First-principles data

* Zn2SnO4 (P4122) doped with 3.1×10^21 cm^-3 Ta on Sn sites (25% substitution), periodic array of neutral dopants, at the undoped r2SCAN lattice, site symmetry 2: r2SCAN (remark: not checked against measurements) mean Ta nearest-neighbour bond length 2.014 Å, distance from Ta to its closest neighboring atom 1.926 Å, maximum Ta–ligand bond length 2.112 Å, distance of Ta from the ideal lattice position 0.09 Å, average distance from the original host atom to its nearest neighbors before substitution 2.076 Å